reaction of the HF₂⁻ anion with Ge(SiH₃)₃–OH (model compound for SiGe) that cleaves the Ge–O linkage in water, 3 extra explicit H2O, [etchant] = 1 M, associative pathway
functional: ωB97M-V/C-PCM//B3LYP-D4
remark: this method missed its lab check
Gibbs energy barrier at 25 °C (largest rise from the reactants or any minimum reached first): 52.9 kJ/mol
log10 of the Eyring rate per bond in s⁻¹ (25 °C, 1 mol/L of etchant): 3.5

clean Cu₂O(111), C atom (in C5HF6O2; bonded to 3 F and C; one of 2 alike) of reacted hexafluoroacetylacetone (enol) (split into C5HF6O2 (on Cu) and H (on O)), adsorbed at an areal density of 0.81/nm²
functional: r2SCAN on r2SCAN+rVV10 geometries
remark: another termination may be more stable; the surface is metastable, as it has a lower form; includes a rearrangement of the slab; other products may be lower; less sure, as electrons probably drifted into a level that the hole pulls down
Bader charge of C (with the core hole, counting its charge): 0.90 e
adsorbate's gain of Bader electrons with the core hole (which overstates the charge transfer): 0.26